Computed values

SnGeBr₂I₂ in P2/m, #10, sheet, 2L
functional: HSE06@PBE
VBM depth below vacuum: 6.4 eV

TiTaWMo in Cmm2, #35
functional: DFT-LDA
volume: 16 Å3/atom